{"compound": "Au2 Mo3", "space_group": "I4/mmm, #139", "method": "WC", "remark": "doubtful: it includes the strain energy of another functional's geometry", "E_form [eV per atom]": 0.17}
{"compound": "Cd2Al2O5", "space_group": "Ima2", "method": "SevenNet-l3i5 (machine-learned potential)", "E_form [eV per atom]": -2.08}
{"compound": "SrPbAlNbO6", "space_group": "F-43m", "method": "LAK", "E_form [eV per atom]": -2.85}
{"compound": "Ag1 Ca2 I6 Li1", "space_group": "R3, #146", "method": "r²SCAN", "E_form [eV per atom]": -1.56}
{"compound": "α-AlAsO4", "method": "SevenNet-0 (machine-learned potential)", "E_form [eV per atom]": -2.01, "observed": "formation enthalpy = -1431.1 kJ/mol, or -2.4721 eV/atom (298.15 K)"}
{"compound": "Pb3 Se1 Te2", "space_group": "Immm, #71", "method": "DFT-LDA", "E_form [eV per atom]": -0.42}
{"compound": "C1 N5 Ta5 V1", "space_group": "P3m1, #156", "method": "GGA-PBEsol", "E_form [eV per atom]": -1.14}
{"compound": "Cu1 Ta1 Ti1 W1", "space_group": "F-43m, #216", "method": "PET-MAD-S 1.6 (machine-learned potential)", "E_form [eV per atom]": 0.08}